Computed values

formula; space group; method; G-modulus [GPa]; elastic modulus [GPa]
Fe₁₄CoSi; Cmmm; DFT-r2SCAN; 76; 199
Cu₂Ni₃Se₈; R3̄m; DFT-r2SCAN; 11; 33
ordered Hg₀.₄Cd₀.₄Zn₀.₂Te; C2; r2SCAN+rVV10; 15; 41
YCuTe₂; P3m1; DFT-r2SCAN; 26; 68
SrZnFe(PO₄)₂; P1̄; r2SCAN+U; 41; 106
Te₂O₅; P2₁; r2SCAN+rVV10; 46; 109
VFe6Ge; P4/mmm; DFT-r2SCAN; 59; 154
ordered GeSe₀.₈₇₅S₀.₁₂₅; P1̄; r2SCAN+rVV10; 20; 50
NbV₂O₆; P1; r2SCAN+U; 73; 187
Sr₃ZnIn; Cmcm; DFT-r2SCAN; 15; 37
Ti₃ON₃; I4̄3m; DFT-r2SCAN; 126; 305
KCuSe; P63/mmc; r2SCAN+rVV10; 27; 67
MgAl₂SnAs₄; I4̄2m; r2SCAN+rVV10; 33; 84
cubic Laves phase ZrCo₂; -; DFT-r2SCAN; 76; 199
SrPd₂Ga₂; P4/nmm; DFT-r2SCAN; 21; 58
Ca₄Se₃; Pm3̄m; r2SCAN+rVV10; 31; 76